First-principles data

The recoil ejection of GeO from the surface of initially bare Ge(100), with buckled dimers (p(2×2)), then modified (added O: 0.8 per nm²) (kick along the outward normal to the group GeO as a whole with ligands that it shared with its neighbours, which has 2 Ge-Ge and 1 O-Ge bonds to the surface and whose Ge lies 0.07 Å below the highest atom, 1.28 nm² cell at 0 K, one trajectory after a recoil of 5.461 eV) was studied in r2SCAN molecular dynamics, where its GeO restoring force (t = 201.34 fs) equals 0.28 eV/Å.